DFT results

Q: What does PBEsol give for LaSO [Cmce] (+2.4% shear strain between [100] and [001])?
A: The static dielectric constant is 16.

Q: What does PBEsol give for 2H delafossite cuprous aluminate (+2.4% uniaxial deformation along [11-20])?
A: The electron effective mass is 0.67 m_0.

Q: What does PBEsol give for CdPbSe2 [P3m1]?
A: The computed band-gap energy is 0.7 eV.

Task: estimate the PBEsol result for Hg5CdTe6 [P3m1].
Answer: volume per atom 35 A^3/atom

Q: What does PBEsol give for Pt2CuPbO6 [Cmmm] (remark: doubtful: the average over energy may be far from the value at the Fermi level itself, and can even change the other way)?
A: The mean density of states in a window of roughly ±0.2 eV centred on E_F is 0.511 states/eV per atom.

Q: What does PBEsol give for GeSn6C [R3m] (at 8 gigapascals)?
A: The mean density of states in a window of roughly ±0.2 eV centred on E_F is 0.343 states/eV per atom.

Task: estimate the r2SCAN+rVV10 result for Pt5GeP [P4/mmm].
Answer: mean density of states in a window of roughly ±0.2 eV centred on E_F 0.411 states/eV per atom

Task: estimate the vdW-DF3-opt2 result for TlMg5Ag4 [P4/mmm] (biaxial ε_∥ = +4.5%, (001) plane).
Answer: mean density of states in a window of roughly ±0.2 eV centred on E_F 0.321 states/eV per atom

Q: What does r2SCAN+D3(BJ) give for C8H9NSe [P-1] (at 1.5 gigapascals)?
A: The cell length b is 7.923 Å, the cell length c is 7.968 Å, the ρ_calc is 1.885 g/cm3, the ⟨d_NN⟩ is 1.149 Å, the shortest C–neighbor distance in the first coordination shell is 1.080 Å and the longest C bond length in the first coordination shell is 1.495 Å.

Task: estimate the AM05 result for Ti4FeC2N3 [R3m].
Answer: volume per atom 9 A^3/atom

Q: What does r2SCAN give for NiY5Se4 [I4/m] (+2.4% equibiaxial strain in (001), other strain components zero)?
A: The ⟨d_NN⟩ is 2.793 Å, the shortest Y–neighbor distance in the first coordination shell is 2.677 Å and the longest Y bond length in the first coordination shell is 3.130 Å.

Q: What does PET-MAD-S 1.6 (machine-learned potential) give for Sn2MoZrS8 [C2/m] (+2.4% uniaxial deformation along [100])?
A: The volume per atom is 24 A^3/atom.